Calculated properties

RPBE gives the orthorhombic MoTaTe$_4$ (001) surface [Pmn2$_1$] a H adsorption energy (RPBE) of 0.41 eV. RPBE gives the (001) surface of ZrSnTe [P4/nmm] a H adsorption energy (RPBE) of 0.63 eV, a N adsorption energy (RPBE) of 0.79 eV and a DFT-RPBE ΔΔE_ads(H − N) of -0.162 eV. RPBE predicts that the orthorhombic B$_4$MnTi$_3$ (001) surface [Pmmm] has a H adsorption energy (RPBE) of -0.588 eV, a DFT-RPBE CO adsorption energy of -3.16 eV and a H adsorption energy minus CO adsorption energy (RPBE) of 2.57 eV. RPBE gives the rhombohedral Ba$_2$Ni$_2$Si (0001) surface [R$\bar{3}$m] a H adsorption energy (RPBE) of -0.56 eV, a DFT-RPBE CO adsorption energy of -0.728 eV and a H adsorption energy minus CO adsorption energy (RPBE) of 0.17 eV. RPBE gives the orthorhombic B$_6$Ta$_4$Ti (010) surface [Cmmm] (slab: large) a H adsorption energy (RPBE) of -0.994 eV. RPBE gives orthorhombic BiGeLa [Cmcm] (remark: +0.18 eV on another face) a H adsorption energy (RPBE) of -0.36 eV. RPBE predicts that the CaCu5-type Fe$_5$Gd (10$\bar{1}$0) surface [P6/mmm] has a H adsorption energy (RPBE) of -0.714 eV. RPBE gives the (111) surface of Ni20Ga3B6 [Fm-3m] a H adsorption energy (RPBE) of -0.57 eV. RPBE predicts that the tetragonal CuTaTi (001) surface [P4/nmm] has a H adsorption energy (RPBE) of -0.46 eV, a DFT-RPBE OH adsorption energy of -0.811 eV and a H adsorption energy minus OH adsorption energy (RPBE) of 0.35 eV. RPBE gives the (121) surface of Cu4Ge [I4/m] a H adsorption energy (RPBE) of -0.18 eV. RPBE predicts that the orthorhombic Hf$_3$NNi (130) surface [Cmcm] has a H adsorption energy (RPBE) of -0.939 eV. RPBE gives the (112) surface of MoB [I41/amd] a H adsorption energy (RPBE) of -0.17 eV, a DFT-RPBE CH$_3$ adsorption energy of 0.70 eV and a H adsorption energy minus CH$_3$ adsorption energy (RPBE) of -0.87 eV.